Crystal & Space group & Method & Formation energy per atom [eV per atom] \\
\hline
H₅BNCl & Cmc2₁, no. 36 & r2SCAN+rVV10 & -0.55 \\
calcium niobium oxide Ca₂Nb₃O₈ & C2/m, no. 12 & r2SCAN & -2.98 \\